First-principles data

With r²SCAN+rVV10, we obtain for monoclinic hafnium zirconium tantalum nitride (HfZrTaN3) (C2/c, No. 15) (remark: doubtful: the cell and its end members may not have kept one structure) an energy of mixing ΔE_mix (reference states: Hf2TaN3 and Zr2TaN3, both in space group Immm) of -1.218 meV atom⁻¹.